Computed values

compound	space group	method	average volume per atom [Å³/atom]
Al$_{2}$ZnAu$_{2}$	Pmmn	DFT-r2SCAN	17.2